First-principles data

When a neutral Te vacancy in stannite-type Cu2CdSnTe4 (Te-rich) is calculated with r²SCAN+rVV10, the formation enthalpy is 1.86 eV.
When a neutral S vacancy in TlIn3S5 (C2/m) (S-rich) is calculated with r²SCAN+rVV10, the formation enthalpy is 2.16 eV.
When a neutral O vacancy in Er2Ti2O7 (Fd-3m) (O-rich) is calculated with r2SCAN, the formation enthalpy is 5.07 eV.
We ran r2SCAN on a neutral O vacancy in Gd3BiO3 (C2/m, monoclinic) (O-rich) and found that its formation enthalpy is 6.55 eV.
When a neutral Se vacancy in pyrite-type ZnSe2 (Pa-3) (Se-rich) is calculated with HSE06, the formation enthalpy is 0.67 eV.
We ran r²SCAN+rVV10 on a neutral Se vacancy in Y4BiSe2 (Cmcm, orthorhombic) (Se-rich) and found that its formation enthalpy is 4.53 eV.
When a neutral Al vacancy in Ca3AlAs3 (Pnma) (Al-rich) is calculated with r2SCAN, the formation enthalpy is 3.37 eV.
We ran r2SCAN on a neutral Al vacancy in Ag8Al3 (C2/m, monoclinic) (Al-rich) and found that its formation enthalpy is 0.81 eV.
We ran r2SCAN on a neutral Ba vacancy in Ba3Ag4Cd4 (Immm, orthorhombic) (Ba-rich) and found that its formation enthalpy is 2.54 eV.
When a neutral O vacancy in calcium orthotellurate (Ca3TeO6) (R-3, rhombohedral) (O-rich) is calculated with r2SCAN, the formation enthalpy is 4.00 eV.
When a neutral Si vacancy in SrPbSiO4 (P212121, orthorhombic) (Si-rich) is calculated with r2SCAN, the formation enthalpy is 12.03 eV.
We ran r2SCAN on a neutral O vacancy in Ti2Sn3O10 (Cmm2, orthorhombic) (O-rich) and found that its formation enthalpy is 4.25 eV.
We ran r2SCAN on a neutral N vacancy in hexagonal tricobalt nitride (N-rich) and found that its formation enthalpy is -0.22 eV.
When a neutral Bi vacancy in Bi3O2S3 (I4/mmm, tetragonal) (Bi-rich) is calculated with r²SCAN+rVV10, the formation enthalpy is 1.93 eV.
When a neutral Se vacancy in ZnInAsSe (Pca21) (Se-rich) is calculated with r2SCAN, the formation enthalpy is 3.38 eV.
We ran r2SCAN on a neutral Mn vacancy in TiMnPt2 (P4/mmm, tetragonal) (Mn-rich) and found that its formation enthalpy is 1.77 eV.